Simulation summary

nickel iron chloride (NiFe$_2$Cl$_6$) (C2/c) by r²SCAN+U+rVV10 → ΔE$_f$ -1.1 eV atom⁻¹
zirconium silicide (ZrSi$_3$) (Cmcm) by r²SCAN → net magnetization 0.0 μB per atom
tin sulfide (SnS$_3$) (R-3m) by r²SCAN+rVV10 → net magnetization 0.0 μB per atom
aluminum vanadium nitride (AlVN$_2$) (P6$_3$/mmc) by HSE → calculated E$_{gap}$ 1.3 eV
CsRb$_2$TlAt$_4$(0001) surface (R-3m) by r²SCAN+rVV10 → surface energy 0.2 J m-2
CsMg(BF$_4$)$_3$ (R-3) by G0W0 with the Bethe-Salpeter equation (from r²SCAN) → calculated E$_g$^opt (G0W0+BSE) 11.18 eV, G0W0-BSE energy of the first direct exciton 11.18 eV, calculated excitonic binding energy entering the optical bandgap 1.99 eV
Ir$_2$O$_3$F (P2$_1$) by r²SCAN → volume per atom 11 Å³ per atom
K$_3$Mg$_3$Al$_5$Ir$_4$O$_{24}$ (P312) by r²SCAN+rVV10 → calculated E$_{gap}$ 0.5 eV
Ni2MnO2(BO3) (P21/m) by r²SCAN+U → calculated E$_{gap}$ 1.3 eV
Mo4Ir5Ge (Cmcm) by r²SCAN → ρ 15.96 g/cm^3, E$_{hull}$ (compound itself excluded from the hull) 67 meV/atom, cohesive energy (E$_{coh}$) 6.48 eV atom⁻¹, N(E$_F$) 0.48 per eV per atom
Mo-Re-Fe compound MoRe$_7$Fe$_4$ (R3m) by r²SCAN → K$_0$ 266 GPa
manganese iron oxide (Mn$_4$Fe$_6$O$_{15}$) (C2/c) by r²SCAN+U → modulus of rigidity (G) 82 GPa, Young modulus 217 GPa
Cs$_4$NaPbNS$_3$ (P-1) by HSE → calculated minimum direct band gap 1.35 eV, ρ 3.96 g/cm^3
Li2Ni5MnO8 (P4122) by r²SCANh (remark: the magnetic order is undecided) → net magnetization 0.2 μB per atom
zinc tin selenide (Zn$_2$SnSe$_4$) (I-42m), light: 520, lifetime: 1, gap: G0W0, bands: semilocal by G0W0@r²SCAN, with r²SCAN's spin-orbit correction → calculated cell absorber E$_g$ 2.27 eV
VCrMn4Ge2C2 (Amm2) by r²SCAN → modulus of rigidity (G) 83 GPa, Young modulus 210 GPa
WOI$_2$ (R-3) by r²SCAN+rVV10 → ΔE$_f$ -0.8 eV atom⁻¹
YHfGe$_2$N$_5$ (P2$_1$/c) by r²SCAN → ρ 6.29 g/cm^3, E$_{hull}$ (compound itself excluded from the hull) 66 meV/atom, cohesive energy (E$_{coh}$) 5.63 eV atom⁻¹
UNb3 (P21/m) by r²SCAN (remark: the magnetic order is undecided) → maximum local moment m$_{max}$ 0.37 μ_B, μ$_{0M}$ 0.03 T, Fermi-level spin polarization magnitude 3 %, E(lowest non-FM order) − E(FM) 0.0 meV per magnetic atom
Sn$_2$Ge$_2$Sb$_5$ (P-3m1) by r²SCAN+rVV10 → volume per atom 27 Å³ per atom
gallium hafnium nitride (GaHfN) (Pma2) by r²SCAN → calculated E$_{gap}$ 0.0 eV
Mn-Pt compound Mn$_3$Pt (P6$_3$/mmc) by r²SCAN → modulus of rigidity (G) 66 GPa, Young modulus 167 GPa
manganese hafnium selenide (Mn$_2$HfSe$_4$) (Pbam) by r²SCAN+rVV10 → ρ 6.56 g/cm^3, E$_{hull}$ (compound itself excluded from the hull) 30 meV/atom, cohesive energy (E$_{coh}$) 4.65 eV atom⁻¹
Ti-Fe-Rh-Sn compound Ti$_4$Fe$_4$Rh$_3$Sn$_4$ (P-43m), double counting: fixed, bands: r2scan, kelvin: 600 by r²SCAN+DMFT at 600 K with a fixed double counting, paramagnetic → E$_g$ (DMFT, paramagnetic) 0.0 eV, largest long-lived local moment along one axis in paramagnetic DMFT 0.86 μ_B, maximum DMFT instantaneous local moment √⟨m_z²⟩ 1.84 μ_B
Mn-Os-Ir-Ga compound Mn$_7$Os$_2$Ir$_2$Ga (I-4m2) by SCAN → volume per atom 13 Å³ per atom
Tc-Mn-Os compound TcMn$_2$Os (P4/mmm), (1 1 2) face by r²SCAN → WF 4.2 eV
Sc2V3Sb4 (I4/mmm) by r²SCAN+rVV10 → ρ 6.55 g/cm^3, E$_{hull}$ (compound itself excluded from the hull) 343 meV/atom, cohesive energy (E$_{coh}$) 4.14 eV atom⁻¹, N(E$_F$) 0.48 per eV per atom
Ta2RhZn (P4/nmm), no spin by r²SCAN → volume per atom 16 Å³ per atom
In7Ge3 (P-3) by GGA-PBEsol → calculated E$_{gap}$ 0.0 eV
BaLaMoReO$_6$ (C2/m) by HSE → maximum local moment m$_{max}$ 1.47 μ_B, μ$_{0M}$ 0.00 T, E(lowest non-FM order) − E(FM) -339 meV per magnetic atom
copper gallium oxide (Cu$_2$Ga$_2$O$_5$) (P6$_3$/mmc) by the learned potential PET-MAD, at its own relaxed structure and not DFT's → equilibrium volume predicted by a machine-learned interatomic potential 10.75 Å³ per atom, MLIP formation energy (MLIP-relaxed structures) -1.289 eV atom⁻¹, formation energy with respect to competing phases, with relaxations and energies from the same ML interatomic potential 192 meV/atom
ruthenium arsenide (Ru$_3$As$_2$) (P2$_1$/c) by r²SCAN+rVV10 → net magnetization 0.0 μB per atom